Simulation summary

CoNiZn6 (space group I4/mmm) by r²SCAN => formation energy -0.1 eV per atom
Cu₂InIrO₆ (space group C2/c) by r²SCAN => formation energy -1.0 eV per atom
K5InO4 (space group Pmmn) by r²SCAN => formation energy -1.5 eV per atom
C14H15NO3S (space group P21) by r²SCAN+rVV10 => formation energy -0.2 eV per atom
Pd₂Pt₃Zn₄ (space group P3̄m1) by r²SCAN => formation energy -0.5 eV per atom
La₄Ni₃Ge (space group Pmm2) by r²SCAN => formation energy -0.4 eV per atom
Y₃InO₆ (space group R3̄) by r²SCAN => formation energy -3.4 eV per atom
CoGa2S4 (space group I-42m) by r²SCAN => formation energy -0.7 eV per atom
Zr₁₂IrIn₃ (space group P4/mmm) by r²SCAN => formation energy -0.3 eV per atom
YPd6Cu (space group P4/mmm) by r²SCAN => formation energy -0.4 eV per atom
TiNiZn₂ (space group F4̄3m) by r²SCAN => formation energy -0.3 eV per atom
CuAg8Ga2 (space group C2/m) by r²SCAN => formation energy 0.0 eV per atom
SrRhCuSi₂ (space group I4̄m2) by r²SCAN => formation energy -0.6 eV per atom
MnSbO₄ (space group Cm) by r²SCAN+U => formation energy -1.7 eV per atom
AgSnSbS₄ (space group Imma) by r²SCAN => formation energy -0.3 eV per atom
Tl₂SrPuS₄ (space group P2/m) by r²SCAN+rVV10 => formation energy -1.5 eV per atom
Y₂Cu₄Ga₃Ge (space group P4̄m2) by r²SCAN => formation energy -0.5 eV per atom
SrAg₃Au₉ (space group C2/m) by r²SCAN => formation energy -0.2 eV per atom
V₂Fe₃Ni₃ (space group Pmmm) by r²SCAN => formation energy -0.1 eV per atom
ScMn₇Fe₅ (space group Cm) by r²SCAN => formation energy 0.0 eV per atom
ordered Zr₀.₅Ti₀.₅Sb₀.₅As₀.₅ (space group P6̄m2) by r²SCAN => formation energy -1.0 eV per atom
Y₃MgAlS₇ (space group P6₃) by r²SCAN => formation energy -2.0 eV per atom
Zr₃NiIr₂Zn₂Al (space group Amm2) by r²SCAN => formation energy -0.7 eV per atom
CaNi₃Si₂ (space group C2/m) by r²SCAN => formation energy -0.6 eV per atom